First-principles data

Task: estimate the r2SCAN result for Y2CuSn [P4/mmm] (on the lattice of Y2AgSn).
Answer: density of states within about 0.2 eV of the Fermi level 0.848 states/eV per atom, mean Fermi velocity 3.092 10⁵ m/s, Drude plasma energy (mean over directions) 3.603 eV, Drude plasma energy (in the basal plane) 3.689 eV, Drude plasma energy (along c) 3.423 eV and resistivity times mean free path, ρλ (mean over directions) 15.04 10⁻¹⁶ Ω m²